Simulation summary

With PBEsol, we obtain for NpSn$_3$ (P4/mmm, No. 123) a unit cell dimension a of 4.586 Å, a cell length c of 4.534 Å, a density ρ of 10.33 g/cc and an avg. NN distance r$_{NN}$ of 3.224 Å.
With r2SCAN, we obtain for Ca2Pt2Al (Immm) (-0.75% uniaxial strain along [001]) a unit cell dimension a of 4.138 Å, a b of 5.710 Å, a cell length c of 8.969 Å, a density ρ of 7.794 g/cc, an avg. NN distance r$_{NN}$ of 2.737 Å and a shortest Al–neighbor distance in the first coordination shell of 2.522 Å.
With r2SCAN, we obtain for Co$_2$AgS$_4$ (Fd$\bar{3}$m, No. 227) (7.5 GPa) a unit cell dimension a of 9.513 Å, a density ρ of 5.462 g/cc, an avg. NN distance r$_{NN}$ of 2.241 Å, a shortest S–neighbor distance in the first coordination shell of 2.223 Å, a first-shell S bond distance (max.) of 2.351 Å and a ΔV/V of -5.655 %.
Calculations on cubic double perovskite barium gadolinium niobate with PBEsol yield a unit cell dimension a of 8.465 Å, a density ρ of 6.797 g/cc and an avg. NN distance r$_{NN}$ of 2.214 Å.